{"formula": "Pt3CoGeSi3", "sg": "Pm", "case": "at 16 GPa", "xc": "PBEsol", "DOS within ~0.2 eV of EF [states/eV per atom]": 0.250}
{"formula": "CdFeO2", "sg": "P4/mmm, tetragonal", "case": "at the lattice parameters of CaFeO2", "xc": "PBEsol", "DOS within ~0.2 eV of EF [states/eV per atom]": 0.529, "Fermi velocity averaged over the Fermi surface [10⁵ m/s]": 3.627, "electron spin polarization in an energy window around EF [%]": -61.23, "largest on-site spin moment [μ_B]": 2.748}
{"formula": "bct Sn", "sg": "I4/mmm, tetragonal", "xc": "r²SCAN", "DOS within ~0.2 eV of EF [states/eV per atom]": 0.526, "Fermi velocity averaged over the Fermi surface [10⁵ m/s]": 15.36, "isotropic shear modulus μ (Hill approximation) [GPa]": 12.98, "Young's modulus E in the Hill approximation [GPa]": 35.87, "C11 [GPa]": 60.55, "C12 [GPa]": 39.46, "lab value": "Sn (tetragonal, I41/amd): shear modulus = 18 GPa (298 K), Young's modulus = 49.9 GPa"}
{"formula": "BFe3Ga", "sg": "Pm-3m, cubic", "case": "at the lattice parameters of Fe3GaN", "xc": "WC", "DOS within ~0.2 eV of EF [states/eV per atom]": 0.795, "electron spin polarization in an energy window around EF [%]": -51.12, "largest on-site spin moment [μ_B]": 1.363}